DFT results

| compound | case | functional | remark | result |
|---|---|---|---|---|
| amorphous indium gallium oxide with an atomic In:Ga ratio of 1:2 | O atom (bonded to 3 Ga at 1.80 to 2.00 Å), quenched, defect-free, sample ID 4 | r2SCAN with semicore states | such values missed their lab check; a learned potential made the glass | ¹⁷O quadrupole coupling C_Q (eQV_zz/h) 5.74 MHz |
| In-Ga-Zn oxide (amorphous, 3:2:1 metal atomic ratio) | O atom (bonded to 1 In, 1 Ga and 1 Zn; 1.48 Å from the defect) at interstitial H (charge -1; as a hydroxyl; nearest metals Ga at 2.3 Å, Zn at 2.6 Å, In at 2.7 Å, Ga at 2.7 Å and Ga at 3.0 Å) | DFT (r2SCAN) | such values missed their lab check; a learned potential made the glass; it may ionize in a larger cell; metals trap two of the electrons, and in HSE06 such forms are almost never as stable as charge +1; the sign means little, as η is near 1 | ¹⁷O quadrupole coupling C_Q (eQV_zz/h) -2.78 MHz; EFG asymmetry parameter η 0.99 |
| non-crystalline Ga2O3 | O atom (neighbours Ga at 1.87 Å (which has 4 O), Ga at 1.91 Å (3 O), Ga at 1.95 Å (5 O); 3.55 Å from the defect) at an O vacancy (charge 0; the missing O was bonded to 4 Ga; nearest metals Ga at 2.0 Å, Ga at 2.1 Å, Ga at 2.3 Å, Ga at 2.3 Å and Ga at 3.1 Å) | DFT (r2SCAN) | such values missed their lab check; a learned potential made the glass | ¹⁷O quadrupole coupling C_Q (eQV_zz/h) 5.48 MHz; EFG asymmetry parameter η 0.54 |
| amorphous Ga-Zn oxide (Ga:Zn = 1:1) | O atom (bonded to 1 Ga and 2 Zn; 2.97 Å from the defect) at interstitial H (charge -1; as H on metal; nearest metals Zn at 1.6 Å, Zn at 1.7 Å, Ga at 3.2 Å, Ga at 3.2 Å and Ga at 3.5 Å) | DFT (r2SCAN) | such values missed their lab check; a learned potential made the glass; usually not the lowest form at this charge; includes a lasting rearrangement of the glass | ¹⁷O quadrupole coupling C_Q (eQV_zz/h) 5.44 MHz; EFG asymmetry parameter η 0.40 |
| amorphous indium zinc oxide with an atomic In:Zn ratio of 5:1 | O atom (bonded to 4 In; 3.97 Å from the defect) at an O vacancy holding two H (charge 0; as two H on metals; the missing O was bonded to 3 In; nearest metals In at 2.0 Å, In at 2.1 Å, In at 2.2 Å, In at 3.3 Å and Zn at 3.3 Å) | DFT (r2SCAN) | such values missed their lab check; a learned potential made the glass | ¹⁷O quadrupole coupling C_Q (eQV_zz/h) -1.73 MHz; EFG asymmetry parameter η 0.40 |
| In-Ga-Zn oxide (amorphous, 1:2:1 metal atomic ratio) | O atom (bonded to 1 In, 2 Ga and 1 Zn; 2.70 Å from the defect) at an O vacancy (charge 0; the missing O was bonded to 1 In, 1 Ga and 1 Zn; nearest metals Ga at 1.7 Å, Zn at 1.7 Å, In at 2.9 Å, Ga at 3.1 Å and Ga at 3.2 Å) | DFT (r2SCAN) | such values missed their lab check; a learned potential made the glass; includes a lasting rearrangement of the glass | ¹⁷O quadrupole coupling C_Q (eQV_zz/h) 2.51 MHz; EFG asymmetry parameter η 0.74 |
| amorphous In-Zn oxide (In:Zn = 2:1) | O atom (bonded to 2 In and 2 Zn at 1.98 to 2.23 Å), defect-free, quenched sample 6 | r2SCAN with semicore states | such values missed their lab check; a learned potential made the glass | ¹⁷O quadrupole coupling C_Q (eQV_zz/h) 1.39 MHz |
| amorphous In-Ga-Zn oxide (In:Ga:Zn = 1:1:2) | O atom (bonded to 1 In, 1 Ga and 1 Zn; 3.69 Å from the defect) at interstitial H (charge +1; as a hydroxyl; nearest metals Zn at 2.4 Å, Zn at 2.6 Å, Zn at 2.8 Å, Ga at 2.9 Å and In at 3.0 Å) | LAK on r2SCAN geometries | such values missed their lab check; a learned potential made the glass; includes a lasting rearrangement of the glass | ¹⁷O quadrupole coupling C_Q (eQV_zz/h) 4.91 MHz |
| amorphous gallium zinc oxide with an atomic Ga:Zn ratio of 1:5 | O atom (bonded to 4 Zn at 1.98 to 2.27 Å), quenched, defect-free, sample ID 5 | r2SCAN with semicore states | such values missed their lab check; a learned potential made the glass | ¹⁷O quadrupole coupling C_Q (eQV_zz/h) 3.83 MHz |
| In-Ga-Zn oxide (amorphous, 1:3:2 metal atomic ratio) | O atom (bonded to 1 In, 2 Ga and 1 Zn; 3.21 Å from the defect) at interstitial H (charge -1; as a hydroxyl; nearest metals Ga at 2.4 Å, Zn at 2.4 Å, In at 2.7 Å, Ga at 3.0 Å and Ga at 3.0 Å) | DFT (r2SCAN) | such values missed their lab check; a learned potential made the glass; metals trap two of the electrons, and in HSE06 such forms are almost never as stable as charge +1 | ¹⁷O quadrupole coupling C_Q (eQV_zz/h) 2.75 MHz; EFG asymmetry parameter η 0.81 |
| In-Ga-Zn oxide (amorphous, 10:1:1 metal atomic ratio) | O atom (bonded to 3 In and 1 Zn; 2.81 Å from the defect) at an O vacancy holding two H (charge +2; as one H on metal and a hydroxyl; the missing O was bonded to 3 In and 1 Ga; nearest metals Ga at 1.8 Å, In at 2.2 Å, In at 2.5 Å, In at 2.8 Å and In at 3.6 Å) | LAK on r2SCAN geometries | such values missed their lab check; a learned potential made the glass; includes a lasting rearrangement of the glass; the sign means little, as η is near 1 | ¹⁷O quadrupole coupling C_Q (eQV_zz/h) 0.97 MHz |
| amorphous In-Zn oxide (In:Zn = 1:2) | O atom (bonded to 1 In and 3 Zn; 2.91 Å from the defect) at an O vacancy (charge +2; the missing O was bonded to 3 In and 1 Zn; nearest metals In at 2.2 Å, Zn at 2.2 Å, In at 2.5 Å, In at 2.5 Å and Zn at 3.2 Å) | DFT (r2SCAN) | such values missed their lab check; a learned potential made the glass; includes a lasting rearrangement of the glass | ¹⁷O quadrupole coupling C_Q (eQV_zz/h) 3.58 MHz; EFG asymmetry parameter η 0.25 |
| In-Ga-Zn oxide (amorphous, 1:1:4 metal atomic ratio) | O atom (bonded to 2 In and 1 Zn; to 2 In and 2 Zn without the defect; 3.18 Å from the defect) at an O vacancy (charge +2; the missing O was bonded to 1 In, 1 Ga and 2 Zn; nearest metals Zn at 2.6 Å, In at 2.6 Å, Ga at 2.7 Å, Zn at 2.8 Å and Ga at 3.2 Å) | LAK on r2SCAN geometries | such values missed their lab check; a learned potential made the glass; the sign means little, as η is near 1 | ¹⁷O quadrupole coupling C_Q (eQV_zz/h) 3.76 MHz |
| amorphous In-Ga-Zn oxide (In:Ga:Zn = 3:1:2) | O atom (bonded to 3 In and 1 Zn; to 2 In, 1 Ga and 1 Zn without the defect; 3.72 Å from the defect) at interstitial H (charge +1; as a hydroxyl; nearest metals Zn at 2.4 Å, Zn at 2.5 Å, Zn at 2.7 Å, Zn at 2.8 Å and Ga at 3.1 Å) | LAK on r2SCAN geometries | such values missed their lab check; a learned potential made the glass | ¹⁷O quadrupole coupling C_Q (eQV_zz/h) 3.18 MHz |
| amorphous In-Ga-Zn oxide (In:Ga:Zn = 2:1:3) | O atom (bonded to 2 In and 2 Zn at 1.97 to 2.23 Å), defect-free, quenched sample 5 | r2SCAN with semicore states | such values missed their lab check; a learned potential made the glass; the sign means little, as η is near 1 | ¹⁷O quadrupole coupling C_Q (eQV_zz/h) -1.07 MHz |
| amorphous Ga-Zn oxide (Ga:Zn = 5:1) | O atom (bonded to 3 Ga and 1 Zn; 3.23 Å from the defect) at interstitial H (charge +1; as a hydroxyl; nearest metals Ga at 2.3 Å, Ga at 2.8 Å, Ga at 2.9 Å, Zn at 2.9 Å and Ga at 3.1 Å) | LAK on r2SCAN geometries | such values missed their lab check; a learned potential made the glass | ¹⁷O quadrupole coupling C_Q (eQV_zz/h) -2.24 MHz |
| In-Ga-Zn oxide (amorphous, 2:3:1 metal atomic ratio) | O atom (bonded to 2 In and 1 Ga at 1.82 to 2.23 Å), quenched, defect-free, sample ID 7 | LAK on r2SCAN geometries | such values missed their lab check; a learned potential made the glass | ¹⁷O quadrupole coupling C_Q (eQV_zz/h) -2.98 MHz |
| amorphous indium zinc oxide with an atomic In:Zn ratio of 1:1 | O atom (bonded to 2 In and 2 Zn; 3.69 Å from the defect) at an O vacancy with one H 3.6 Å away (charge -1; as H on metal; the missing O was bonded to 1 In and 3 Zn; the metals nearest to the vacant site are In at 2.0 Å, Zn at 2.1 Å, In at 2.4 Å, In at 2.6 Å and Zn at 3.1 Å) | HSE06 on r2SCAN geometries | such values missed their lab check; a learned potential made the glass; it may ionize in a larger cell; metals trap two of the electrons, and in HSE06 such forms are almost never as stable as charge +1 | ¹⁷O quadrupole coupling C_Q (eQV_zz/h) 1.66 MHz |
| In-Ga-Zn oxide (amorphous, 5:1:3 metal atomic ratio) | O atom (bonded to 3 In and 1 Ga; 3.95 Å from the defect) at interstitial H (charge +1; as a hydroxyl; nearest metals In at 2.5 Å, In at 2.6 Å, Zn at 2.6 Å, In at 2.7 Å and Zn at 2.7 Å) | DFT (r2SCAN) | such values missed their lab check; a learned potential made the glass | ¹⁷O quadrupole coupling C_Q (eQV_zz/h) 1.25 MHz; EFG asymmetry parameter η 0.51 |
| a-InGaZnO4 (cooling rate 3 K/ps) | O atom (bonded to 1 In, 2 Ga and 1 Zn; 3.79 Å from the defect) at an O vacancy with one H 3.4 Å away (charge -1; as H on metal; the missing O was bonded to 2 Ga and 2 Zn; the metals nearest to the vacant site are Zn at 1.3 Å, Zn at 1.6 Å, Ga at 2.3 Å, In at 2.8 Å and Ga at 3.2 Å) | LAK on r2SCAN geometries | such values missed their lab check; a learned potential made the glass; it may ionize in a larger cell; metals trap two of the electrons, and in HSE06 such forms are almost never as stable as charge +1; the sign means little, as η is near 1 | ¹⁷O quadrupole coupling C_Q (eQV_zz/h) -2.87 MHz |
| In-Ga-Zn oxide (amorphous, 1:4:1 metal atomic ratio) | O atom (neighbours Ga at 1.87 Å (which has 4 O), Ga at 1.87 Å (4 O), Ga at 1.88 Å (5 O); 3.82 Å from the defect) at an O vacancy holding one H (charge +1; as H on metal; the missing O was bonded to 1 In and 2 Ga; nearest metals Ga at 2.0 Å, In at 2.1 Å, Ga at 2.2 Å, Ga at 3.1 Å and In at 3.6 Å) | HSE06 on r2SCAN geometries | such values missed their lab check; a learned potential made the glass | ¹⁷O quadrupole coupling C_Q (eQV_zz/h) 6.33 MHz; EFG asymmetry parameter η 0.22 |
| amorphous Ga-Zn oxide (Ga:Zn = 2:1) | O atom (bonded to 2 Ga and 1 Zn; to 3 Ga and 1 Zn without the defect; 2.90 Å from the defect) at an O vacancy (charge +2; the missing O was bonded to 3 Ga; nearest metals Ga at 2.7 Å, Ga at 2.7 Å, Ga at 3.3 Å, Zn at 3.3 Å and Ga at 3.3 Å) | LAK on r2SCAN geometries | such values missed their lab check; a learned potential made the glass | ¹⁷O quadrupole coupling C_Q (eQV_zz/h) -4.07 MHz |
| In-Ga-Zn oxide (amorphous, 3:1:1 metal atomic ratio) | O atom (neighbours In at 2.08 Å (which has 4 O), In at 2.26 Å (4 O), In at 2.26 Å (6 O); 2.29 Å from the defect) at an O vacancy (charge 0; the missing O was bonded to 4 In; nearest metals In at 1.8 Å, In at 1.9 Å, In at 2.3 Å, In at 2.8 Å and Zn at 3.8 Å) | DFT (r2SCAN) | such values missed their lab check; a learned potential made the glass; the structure isn't a minimum in HSE06; includes a lasting rearrangement of the glass | ¹⁷O quadrupole coupling C_Q (eQV_zz/h) 6.47 MHz; EFG asymmetry parameter η 0.33 |
| amorphous indium zinc oxide with an atomic In:Zn ratio of 1:5 | O atom (bonded to 1 In and 3 Zn; 3.47 Å from the defect) at interstitial H (charge +1; as a hydroxyl; nearest metals Zn at 2.2 Å, Zn at 2.4 Å, Zn at 2.5 Å, Zn at 2.6 Å and Zn at 3.0 Å) | DFT (r2SCAN) | such values missed their lab check; a learned potential made the glass; includes a lasting rearrangement of the glass | ¹⁷O quadrupole coupling C_Q (eQV_zz/h) 3.53 MHz; EFG asymmetry parameter η 0.53 |